{"formula": "orthorhombic Cd4S2SeTe", "sg": "Cmmm", "xc": "DFT (PBEsol)", "mean atomic volume [Å³/atom]": 22.1}
{"formula": "MgTaHg6", "sg": "P-6m2", "xc": "PET-OMat-S (machine-learned potential)", "mean atomic volume [Å³/atom]": 21.6}